formula, system, method, remark, result
pair of neutral Ge and Se atoms in vacuum, "lowest electronic state found, relative to the separate atoms", scalar-relativistic CCSD(T), not checked against measurements, two-body interaction energy at 1.3 Å separation 27.70 eV; two-body interaction energy at 1.4 Å separation 15.89 eV; two-body interaction energy at 1.5 Å separation 7.964 eV; two-body interaction energy at 1.6 Å separation 2.703 eV; two-body interaction energy at 1.8 Å separation -2.842 eV; two-body interaction energy at 2 Å separation -4.747 eV
an isolated pair of neutral Kr and W atoms, "lowest electronic state found, relative to the separate atoms", scalar-relativistic ωB97M-V, "not checked against measurements; lacks spin-orbit coupling, which matters here", two-body interaction energy at 1.8 Å separation 8.604 eV; two-body interaction energy at 2 Å separation 3.818 eV; two-body interaction energy at 2.2 Å separation 1.749 eV; two-body interaction energy at 2.4 Å separation 0.895 eV; two-body interaction energy at 2.6 Å separation 0.541 eV; two-body interaction energy at 2.8 Å separation 0.286 eV
pair of neutral Ne and Ca atoms in vacuum, "lowest electronic state found, relative to the separate atoms", scalar-relativistic r²SCAN, not checked against measurements, two-body interaction energy at 0.125 Å separation 10090.8 eV; two-body interaction energy at 0.15 Å separation 7393.7 eV; two-body interaction energy at 0.2 Å separation 4292.2 eV; two-body interaction energy at 0.25 Å separation 2688.1 eV; two-body interaction energy at 0.3 Å separation 1798.8 eV; two-body interaction energy at 0.35 Å separation 1275.7 eV
pair of neutral Fe and Br atoms in vacuum, "lowest electronic state found, relative to the separate atoms", scalar-relativistic CCSD(T), "not checked against measurements; less sure, as one determinant describes the pair poorly", two-body interaction energy at 1.8 Å separation -0.220 eV; two-body interaction energy at 2 Å separation -2.076 eV
pair of neutral C and Cr atoms in vacuum, "lowest electronic state found, relative to the separate atoms", scalar-relativistic PBE0, not checked against measurements, two-body interaction energy at 0.1 Å separation 10410.5 eV; two-body interaction energy at 0.125 Å separation 7284.6 eV; two-body interaction energy at 0.15 Å separation 5341.2 eV; two-body interaction energy at 0.2 Å separation 3099.5 eV; two-body interaction energy at 0.25 Å separation 1921.8 eV; two-body interaction energy at 0.3 Å separation 1260.7 eV
pair of neutral Ar and Sn atoms in vacuum, "lowest electronic state found, relative to the separate atoms", scalar-relativistic CCSD(T), not checked against measurements, two-body interaction energy at 2 Å separation 3.717 eV; two-body interaction energy at 2.2 Å separation 1.764 eV; two-body interaction energy at 2.4 Å separation 0.812 eV; two-body interaction energy at 2.6 Å separation 0.345 eV; two-body interaction energy at 2.8 Å separation 0.120 eV; two-body interaction energy at 3 Å separation 0.017 eV
pair of neutral Be and Kr atoms in vacuum, "lowest electronic state found, relative to the separate atoms", scalar-relativistic MP2, not checked against measurements, two-body interaction energy at 0.8 Å separation 89.48 eV; two-body interaction energy at 0.9 Å separation 60.89 eV; two-body interaction energy at 1 Å separation 41.42 eV; two-body interaction energy at 1.1 Å separation 28.08 eV; two-body interaction energy at 1.2 Å separation 19.04 eV; two-body interaction energy at 1.3 Å separation 13.00 eV
pair of neutral Nb and Ir atoms in vacuum, "lowest electronic state found, relative to the separate atoms", scalar-relativistic r²SCAN, not checked against measurements, two-body interaction energy at 0.8 Å separation 651.8 eV; two-body interaction energy at 0.9 Å separation 385.5 eV; two-body interaction energy at 1 Å separation 229.9 eV